Calculated properties

| formula | system | functional | remark | isotropic ¹¹⁵In hyperfine coupling [MHz] | principal ¹¹⁵In hyperfine value (smallest in size) [MHz] | principal ¹¹⁵In hyperfine value (middle in size) [MHz] | principal ¹¹⁵In hyperfine value (largest in size) [MHz] |
|---|---|---|---|---|---|---|---|
| a-InGaZnO4 obtained at a quenching rate of 270 K ps⁻¹ | In atom (neighbours O at 2.11, 2.13, 2.16, 2.17, 2.30 and 2.35 Å; nearest metal Zn at 3.06 Å; 4.73 Å from the defect) at an O vacancy holding one H (charge 0; as H on metal; the missing O was bonded to 2 In and 1 Ga; nearest metals Ga at 1.7 Å, In at 2.3 Å, In at 3.3 Å, Ga at 3.5 Å and Zn at 3.7 Å) | LAK on r2SCAN geometries | not checked against measurements; a learned potential made the glass; the isotropic part lacks core polarization; this form is never the stable one in HSE06 | 62.3 | 60.1 | 60.2 | 66.8 |